crystal & space group & functional & remark & E_form [eV atom⁻¹] \\
\hline
MgCoSb & F-43m & DFT (LDA) & - & -0.25 \\
Al6N4PAs & P3m1 & PET-OMAD-S (machine-learned potential) & - & -0.87 \\
Hf3S2SeTe3 & R3 & rev-vdW-DF2 & - & -1.32 \\
Cs₄Ba₃SrAs₂Sb₂ & Fmm2, no. 42 & DFT-r2SCAN & - & -0.97 \\
Be2CdZn2Se5 & R3m & DFT-HSE06 & doubtful: it includes the strain energy of another functional's geometry & -0.80 \\
TaZr₂Mn & Immm, no. 71 & DFT-r2SCAN & - & 0.20 \\
zinc silicon nitride (ZnSiN₂) & R3m, no. 160 & vdW-DF2 & doubtful: it includes the strain energy of another functional's geometry & -0.59 \\
BaSr₂Mn₂O₈ & R3m, no. 160 & DFT-r2SCAN & - & -2.54 \\
Ni2InF8 & C2/m & DFT-r2SCAN & not the ground state; doubtful: it includes the strain energy of another functional's geometry & -2.25 \\
BaSrAu2Si4P6 & Pm & r2SCAN+D3(BJ) & doubtful: it includes the strain energy of another functional's geometry & -0.53 \\
Sc₄Zr₂In₂ON & I4/mmm, no. 139 & DFT-PBEsol & - & -1.32 \\
In₂GaAlSb₄ & Pm, no. 6 & LAK & - & -0.28 \\
InAl₂BAs₄ & P3m1, no. 156 & TM & - & -0.03 \\
HfMo2CN2 & I4mm & DFT-r2SCAN & - & -0.69 \\
HgZn3Te3S & Cm & DFT-PBEsol & - & -0.36 \\
Ba₂SrWO₆ & C2/m, no. 12 & DFT-r2SCAN & - & -3.00 \\
LaPd₂Al₃ & P6/mmm, no. 191 & DFT (LDA) & - & -0.85 \\
SbPSSe₂ & Cm, no. 8 & rVV10 & - & -0.11 \\
ZrRuSn & P-62m & DFT-HSE06 & doubtful: it includes the strain energy of another functional's geometry & -0.72 \\
nickel gallium sulfide (NiGa₂S₄) & I4̄, no. 82 & DFT-r2SCAN & - & -0.68 \\
TaPO & P2₁/c, no. 14 & SevenNet-0 (machine-learned potential) & - & -1.42 \\
Sb₃GaS₃Se₃ & R3, no. 146 & DFT (LDA) & - & -0.24 \\
Ta₂VSi₆ & C222, no. 21 & DFT-HSE06 & doubtful: it includes the strain energy of another functional's geometry & -0.52 \\
HfNiP & P6̄m2, no. 187 & DFT (LDA) & - & -1.24 \\
Cd₂Sn₂SSe₃ & P3m1, no. 156 & rMS-RPBEl & - & -0.33 \\
CdScSbTe & R3m, no. 160 & SCAN & doubtful: it includes the strain energy of another functional's geometry & -0.53 \\
Nb2CoRh5 & I4/mmm & DFT-r2SCAN & - & -0.46 \\
Y3PtAl3Si2 & P-62m & DFT-PBEsol & - & -0.93 \\
Sc₄GaAl₃N₈ & R3m, no. 160 & PET-MAD-S 1.6 (machine-learned potential) & - & -1.63 \\
GaSiP & R3m, no. 160 & WC & doubtful: it includes the strain energy of another functional's geometry & -0.24 \\
Ga₂B₂P₃Sb & R3m, no. 160 & DFT-r2SCAN & - & -0.16 \\
CsBaBr₃ & I4/mcm, no. 140 & DFT-PBEsol & - & -2.16 \\